[r²SCAN+rVV10] one Y atom on a free-standing 1H-MoS2 sheet with an O impurity on one S site of the upper surface, as adsorbed, incident from above: Bader effective charge of Y, positive for electron loss = 1.86 e, Hirshfeld-partitioned spin magnetization on Y = 0.13 Bohr magnetons, total magnetic moment = 1 Bohr magnetons, minimum Y–O distance = 1.97 angstrom, minimum Y–S distance = 2.60 angstrom, minimum Y–Mo distance = 3.03 angstrom